ordered Si0.5Ge0.5 in Pmma | optB88-vdW | atomic volume: 22.1 Å³ per atom
ordered PbHf0.5Ti0.5O3 in Fm-3m | LDA | atomic volume: 12.6 Å³ per atom